First-principles data

Compound  Space group  Case  Functional  Remark  Result
MoN  P63/mmc  +0.5% uniaxial strain along [0001]  hybrid DFT (HSE06)  -  frequency of the lowest Γ-point optical mode (negative values denote imaginary frequencies) 120.9 cm^-1
tetragonal MgHgSe2  #122  -  HISS+SOC  -  calculated band gap 1.94 eV
Cu2GaBO4  I-4  -  PBEsol+D3(BJ)  doubtful: it includes the strain energy of another functional's geometry  E_form -1.34 eV per atom
Sc3AlO  Pm-3m  -  DFT (LDA)  -  E_form -1.70 eV per atom
hexagonal Y2ScGa6  #191  -  DFT (r2SCAN)  -  volume per atom 20.1 A^3/atom
cubic CH4 (methane)  #217  at 1 GPa  HSE06+D3  -  calculated band gap 9.70 eV
tetragonal Ag2ZnCd  #119  same cell size and shape as Ag2ZnIn  r2SCAN+D3(BJ)  -  calculated band gap 0.00 eV
trigonal VPtS3Te  #156  -  HISS  -  magnetization M 0.22 μB per atom